First-principles data

- NbNi (space group P4/mmm): mBEEF ΔH_f -0.16 eV atom⁻¹ [measured: NbNi (phase not stated): formation enthalpy = -45.2 kJ/mol]
- ScHfAl (space group P4/nmm): HSE06 ΔH_f -0.23 eV atom⁻¹